Simulation summary

r²SCAN run on palladium at the coincidence-lattice interface of rhodium (111) with the aluminum-terminated (0001) face of α-phase Al₂O₃, most stable site, one solute atom per 0.75 nm², matched at 3:1 surface cells, rotated by 30°, Al2O3 strained by -2.2% and -2.2% (remark: an idealized interface, with no sites tried inside the Al2O3; the host has moments that may be an artifact) finished: closest Pd-O separation at the solute atom = 2.43 Å, closest Pd-Al separation at the solute atom = 2.51 Å, closest Pd-Rh separation at the solute atom = 2.64 Å, Hirshfeld magnetic moment on the Pd solute atom = 0.01 μB, Voronoi cell volume of the Pd solute = 14.0 Å^3